Calculated properties

Q: What does rev-vdW-DF2 give for SiH3SiHSiH3 adsorbed on CoSi(100) exposing both Co and Si atoms?
A: The net Bader charge of the adsorbate is 0.06 e, the ΔΦ upon adsorption (1 adsorbate per 1.17 nm²) is 0.05 eV and the harmonic ν_max of the adsorbate is 2111 cm^-1.

Task: estimate the LAK + Boltzmann transport with a constant mean free path result for WBe12 in I4/mmm (crystal structure from r2SCAN) (remark: the same calculation in r2SCAN missed its lab check).
Answer: apparent carrier conc. n_Hall at 295 K (from magnitude of avg. RH) 35.1 ×10²² cm⁻³ and Hall mobility at 295 K divided by the mean free path in nm 0.0733 cm2/V·s